Simulation summary

Q: What does PBE+D3 give for cubic aluminum antimonide (AlSb) (F-43m) (+1% strain applied along the [111] axis)?
A: The hole effective mass mh* harmonically averaged over directions is 0.174 m0.
Experimentally, unstrained AlSb (zincblende, F-43m) has a hole mass of 0.4 m_e (300 K).

Task: estimate the revPBE result for rhombohedral GaInSc2O6 (R3) (-3% strain applied along the [0001] axis).
Answer: hole effective mass mh* harmonically averaged over directions 1.553 m0

Task: estimate the GGA-PBE result for rhombohedral NbLiS3 (R3c) ((0001) in-plane biaxial strain of -4.5%, no out-of-plane cell relaxation).
Answer: hole effective mass mh* harmonically averaged over directions 0.540 m0, total energy per atom referenced to zero strain 30.03 meV atom⁻¹ and direction-averaged in-plane stress σip (positive for tension) -6.010 GPa

Task: estimate the r²SCAN result for monoclinic sodium carbonate (Na2CO3) (C2/m) (+1.5% equibiaxial strain in (001)) (remark: doubtful).
Answer: hole effective mass mh* harmonically averaged over directions 3.318 m0

Q: What does GGA-PBE give for trigonal TiCaO2Se (P3m1)?
A: The hole effective mass mh* harmonically averaged over directions is 0.574 m0, the Hill shear modulus is 38.25 GPa, the VRH Young's modulus is 101.8 GPa, the single-crystal elastic constant C11 is 138.2 GPa and the single-crystal elastic constant C12 is 92.66 GPa.

Task: estimate the GGA-PBE result for monoclinic YNaC2O6 (C2) (+0.8% strain applied along the [100] axis) (remark: doubtful).
Answer: hole effective mass mh* harmonically averaged over directions 3.617 m0

Q: What does AM05 give for perovskite rubidium manganese fluoride (-2% equibiaxial strain in (001))?
A: The hole effective mass mh* harmonically averaged over directions is 2.781 m0, the largest atomic spin magnetic moment is 4.479 Bohr magnetons, the total energy per atom referenced to zero strain is 5.401 meV atom⁻¹ and the direction-averaged in-plane stress σip (positive for tension) is -2.794 GPa.

Q: What does GGA-PBEsol give for a sheet of Bi2Sb4Se6Te3?
A: The hole effective mass mh* harmonically averaged over directions is 0.752 m0.

Q: What does GGA-PBEsol give for ilmenite magnesium metastannate (-1.5% equibiaxial strain in (0001)) (remark: doubtful)?
A: The hole effective mass mh* harmonically averaged over directions is 1.727 m0.

Q: What does AM05 give for hexagonal GaY5N6 (P-6m2)?
A: The hole effective mass mh* harmonically averaged over directions is 0.298 m0.

Q: What does LAK give for monoclinic AlGaAsP (Cm) (+1.5% strain applied along the [100] axis)?
A: The hole effective mass mh* harmonically averaged over directions is 0.288 m0.

Q: What does WC give for tetragonal lithium indium oxide (LiInO2) (I4_1/amd) (+3% equibiaxial strain in (001)) (remark: doubtful)?
A: The hole effective mass mh* harmonically averaged over directions is 1.341 m0.

Task: estimate the DFT-LDA result for a 2D sheet of Sn4SSeTe2.
Answer: hole effective mass mh* harmonically averaged over directions 0.338 m0

Q: What does GGA-PBEsol give for tetragonal InSc2YN4 (I4/mmm) (remark: doubtful)?
A: The hole effective mass mh* harmonically averaged over directions is 0.423 m0.

Task: estimate the GGA-PBE result for NaKGeF6 (F-43m) (remark: doubtful).
Answer: hole effective mass mh* harmonically averaged over directions 4.891 m0

Task: estimate the RPBE result for rhombohedral InSc2Y2N5 (R3m).
Answer: hole effective mass mh* harmonically averaged over directions 0.433 m0

Task: estimate the GGA-PBEsol result for tetragonal ScSi2NbO8 (I-4m2).
Answer: hole effective mass mh* harmonically averaged over directions 2.450 m0

Q: What does GLLB-SC give for monoclinic WCd2ZnN4 (Pc) (+1.5% equibiaxial strain in (001))?
A: The hole effective mass mh* harmonically averaged over directions is 1.450 m0.

Task: estimate the GGA-PBE result for tetragonal WHfO5 (I4mm) (remark: doubtful).
Answer: hole effective mass mh* harmonically averaged over directions 1.630 m0

Task: estimate the mBJ result for HfSnGe2O8 (Cmm2) (-2.4% biaxial strain in the (010) plane).
Answer: hole effective mass mh* harmonically averaged over directions 2.027 m0

Q: What does GLLB-SC give for orthorhombic HfSn3F10 (Pmmm) (remark: doubtful)?
A: The hole effective mass mh* harmonically averaged over directions is 2.442 m0.

Task: estimate the RPBE result for orthorhombic bismuth sulfide.
Answer: hole effective mass mh* harmonically averaged over directions 1.421 m0

Task: estimate the rev-vdW-DF2 result for rosiaite (lead metaantimonate) ((10-10) in-plane biaxial strain of +2.4%, no out-of-plane cell relaxation).
Answer: hole effective mass mh* harmonically averaged over directions 0.725 m0, total energy per atom referenced to zero strain 10.31 meV atom⁻¹ and direction-averaged in-plane stress σip (positive for tension) 4.122 GPa

Task: estimate the DFT-LDA result for tetragonal Ge2ZnO3 (P4mm).
Answer: hole effective mass mh* harmonically averaged over directions 0.871 m0

Q: What does PBE+D3 give for orthorhombic AlB3N4 (Imm2) (at 4.5 GPa) (remark: doubtful)?
A: The hole effective mass mh* harmonically averaged over directions is 1.197 m0.

Task: estimate the r²SCAN result for trigonal W4S7Se (P3m1) (-3% strain applied along the [11-20] axis).
Answer: hole effective mass mh* harmonically averaged over directions 0.937 m0

Q: What does DFT-LDA give for monoclinic Zn5S3Se2 (Cm)?
A: The hole effective mass mh* harmonically averaged over directions is 0.318 m0.

Q: What does GGA-PBE give for Lu2TaNbO8 (P2) (-1.2% biaxial strain in the (010) plane)?
A: The hole effective mass mh* harmonically averaged over directions is 2.498 m0 and the direction-averaged in-plane stress σip (positive for tension) is -3.980 GPa.

Task: estimate the GLLB-SC result for orthorhombic sodium germanate (Na2GeO3) (Cmc2_1) (remark: doubtful).
Answer: hole effective mass mh* harmonically averaged over directions 4.314 m0

Task: estimate the GGA-PBEsol result for monoclinic rubidium hydroxide (RbOH) (P2_1/m) (+0.75% equibiaxial strain in (010)) (remark: doubtful).
Answer: hole effective mass mh* harmonically averaged over directions 1.880 m0

Q: What does PBEsol+U give for rhombohedral bismuth ferrite (at 5 GPa) (remark: doubtful)?
A: The hole effective mass mh* harmonically averaged over directions is 1.477 m0.

Task: estimate the GGA-PBEsol result for cubic lithium fluoride (LiF) (Fm-3m) (-0.8% strain applied along the [001] axis) (remark: doubtful).
Answer: hole effective mass mh* harmonically averaged over directions 2.431 m0